According to DFT (r2SCAN), the recoil ejection of C from the surface of 4H-SiC(0001), with one H on each top Si atom (kick along the outward normal to the C atom, which has 4 C-Si bonds to the surface and lies 2.10 Å below the highest atom, 0.98 nm² cell at 0 K) has a mean length of its C-Si bonds to the surface (before the kick) of 1.88 Å.